[PBEsol] Rh in Fm-3m, (110) surface, 5.3 Å film: mean distance to the nearest neighbour = 2.584 Å, distance between the film's outermost nuclei = 3.754 Å, shortest distance between two atoms = 2.584 Å
[LDA] MgHgTe2 in R3m, (11-20) surface, 6.9 Å film (remark: doubtful: it includes the strain energy of another functional's geometry): surface energy = 0.35 J/m²
[SevenNet-l3i5 (machine-learned potential)] Pt3Se2Te4 in Cm (remark: without LO-TO splitting): highest zone-center phonon = 169 cm⁻¹
[PBEsol] NaCl-type HgS: lattice constant a = 5.464 Å, density = 9.473 g/cm³, mean distance to the nearest neighbour = 2.732 Å, mean distance from Hg to its 6 nearest neighbours = 2.732 Å; vs observed: HgS (phase not stated): density 7.73 g/cm³
[r²SCAN] AlYO3 in R32, No. 155, Ca incorporated on the Y sublattice (CaY), 1 in 8: lattice constant a = 5.358 Å, lattice constant c = 13.68 Å, mean distance from the doped site to its 6 nearest neighbours = 2.364 Å, change in volume per atom = -0.196 %
[PBEsol] Al3GaN4 in C222, No. 21, neutral N monovacancy (VN) (next to 2 Al and 2 Ga), under -2.4% of biaxial strain in the (110) plane ({100} on the underlying cubic axes), 32-atom cell: mean outward shift of the defect site's first shell of neighbours = -0.079 Å, largest shift of a host atom = 0.170 Å
[revPBE] ZrHfPb2O6 in R3m, No. 160, neutral interstitial H (H_i), 30-atom cell, from the pure elements (remark: doubtful: it includes the strain energy of another functional's geometry): formation energy = 2.61 eV
[vdW-DF-C09] triclinic V2CuO6, (100) facet, 10.0 Å film (remark: doubtful): largest spin moment on one atom = 0.224 μB